First-principles data

According to DFT-r2SCAN, a Zn atom (neighbours O at 1.97, 2.02, 2.02 and 2.22 Å; H at 1.67 Å; nearest metal Zn at 2.86 Å; 1.67 Å from the defect) at interstitial H (charge 0; as H on metal; nearest metals Zn at 1.7 Å, Zn at 1.7 Å, Zn at 2.6 Å, Zn at 2.8 Å and Zn at 2.9 Å) in amorphous In-Zn mixed oxide with a molar In-to-Zn ratio of 1:5 (remark: a learned potential made the glass; this form is never the stable one in HSE06) has a s-orbital spin population in the atom's PAW sphere of -0.008 electrons, a p-electron spin moment of the atom within its PAW sphere of 0.006 electrons and a d spin density integrated over the atom's PAW sphere of 0.079 electrons.

According to LAK on r2SCAN geometries, a Ga atom (neighbours O at 1.83, 1.84 and 1.97 Å; H at 1.61 Å; nearest metal Zn at 2.93 Å; 1.61 Å from the defect) at an O vacancy holding one H (charge 0; as H on metal; the missing O was bonded to 1 In, 1 Ga and 2 Zn; nearest metals Ga at 1.8 Å, Zn at 2.3 Å, In at 2.5 Å, Zn at 2.5 Å and Ga at 3.4 Å) in amorphous In-Ga-Zn oxide (In:Ga:Zn = 1:1:2) (remark: a learned potential made the glass; this form is never the stable one in HSE06) has a s-orbital spin population in the atom's PAW sphere of 0.020 electrons, a p-electron spin moment of the atom within its PAW sphere of 0.026 electrons and a d spin density integrated over the atom's PAW sphere of 0.003 electrons.

At the DFT-r2SCAN level, a Zn atom (neighbours O at 1.92, 1.97, 2.00 and 2.00 Å; nearest metal Ga at 3.08 Å; 4.64 Å from the defect) at an O vacancy (charge +1; the missing O was bonded to 1 Ga and 2 Zn; nearest metals Ga at 1.8 Å, Zn at 1.9 Å, Zn at 2.6 Å, Zn at 2.8 Å and Zn at 2.9 Å) in amorphous Ga-Zn mixed oxide with a molar Ga-to-Zn ratio of 1:5 (remark: a learned potential made the glass; this form is never the stable one in HSE06) shows a s-orbital spin population in the atom's PAW sphere of 0.003 electrons, a p-electron spin moment of the atom within its PAW sphere of 0.003 electrons and a d spin density integrated over the atom's PAW sphere of 0.001 electrons.

At the DFT-r2SCAN level, an H atom (neighbours Zn at 1.67 Å (which has 4 O), In at 1.91 Å (5 O); nearest O at 2.31 and 2.31 Å) with the most spin in its sphere at interstitial H (charge 0; as H on metal; nearest metals Zn at 1.7 Å, In at 1.9 Å, Ga at 2.8 Å, Zn at 2.8 Å and In at 2.9 Å) in amorphous form of InGaZnO₄ (remark: a learned potential made the glass; the structure isn't a minimum in HSE06; this form is never the stable one in HSE06) shows a s-orbital spin population in the atom's PAW sphere of 0.152 electrons.